Y11Ta5O28 (Pm) by r2SCAN meta-GGA => VB1–VB2 splitting 2.81 eV
PbAsF5 (P1) by r2SCAN meta-GGA => VB1–VB2 splitting 0.45 eV
Mg4NF5 (C2/m) by r2SCAN meta-GGA => VB1–VB2 splitting 1.33 eV
Sr3MoO6 (P21/c) by r2SCAN meta-GGA => VB1–VB2 splitting 0.00 eV
HfRuIrAl (F-43m) by r2SCAN meta-GGA => VB1–VB2 splitting 0.00 eV
Li2ZrF6 (P-31m) by r2SCAN meta-GGA => VB1–VB2 splitting 0.00 eV
C4H14N2O11S2U (C2/c) by r²SCAN+rVV10 => VB1–VB2 splitting 0.00 eV
C8H14O8 (P-1) by r²SCAN+rVV10 => VB1–VB2 splitting 0.02 eV